{"formula": "AlN (aluminum nitride)", "case": "W at the Al position (WAl), charge 0, spin 3/2, about Cs symmetry, nucleus: W with 4 N at 2.00 to 2.18 Å, part of the defect and with the most spin", "xc": "HSE06", "remark": "transition-metal guests' couplings missed their lab check; the ground state is unsure; much of the isotropic part may be the PAW potential's error; the PAW potential made test molecules' isotropic parts too large; the orbital term is left out, and may be large; the isotropic part lacks core polarization; in a test radical the isotropic part was over 25% off the all-electron value", "¹⁸³W Fermi contact coupling a_iso [MHz]": -24.6}
{"formula": "monoclinic HfO2", "case": "W–Sn defect pair (WHf–SnHf), charge -1, spin 1/2, about C1 symmetry, nucleus: W with 7 O at 2.03 to 2.18 Å, part of the defect and with the most spin", "xc": "PBEsol on HSE06 geometries", "remark": "transition-metal guests' couplings missed their lab check; this charge is never the stable one; may be spin-contaminated; much of the isotropic part may be the PAW potential's error; the PAW potential made test molecules' isotropic parts too large; the orbital term is left out, and may be large; the isotropic part lacks core polarization", "¹⁸³W Fermi contact coupling a_iso [MHz]": -173}
{"formula": "HfZrO4 (hafnium zirconium oxide)", "sg": "Pc, monoclinic", "case": "W–Sc defect pair (WHf–ScHf), polar orthorhombic phase, Hf and Zr in alternate (001) planes, charge 0, spin 1/2, about C1 symmetry, nucleus: W with 7 O at 1.94 to 2.23 Å, part of the defect and with the most spin", "xc": "DD-PBE0 on HSE06 geometries", "remark": "transition-metal guests' couplings missed their lab check; much of the isotropic part may be the PAW potential's error; the PAW potential made test molecules' isotropic parts too large; the orbital term is left out, and may be large; the isotropic part lacks core polarization", "¹⁸³W Fermi contact coupling a_iso [MHz]": -194}